formula	space group	system	method	result
RuMo2Se4	P-1	-	G0W0@r²SCAN (with r²SCAN's spin-orbit coupling added)	calculated least direct gap by G0W0 with spin-orbit coupling 0.93 eV; calculated excess of the least direct gap over the band gap by G0W0 with spin-orbit coupling 0.00 eV
Sr3BiO6	R-3	-	r2SCAN	energy of formation -2.18 eV per atom
BaCu2O2	I41/amd	-	phonons at Γ and the response to a field (r²SCAN+U)	static permittivity, as AMSET was given it 13.8; polar phonon's effective energy 25 meV
PbCuAsO4	P-1	(011) slab	r²SCAN+U	ionization potential 5.35 eV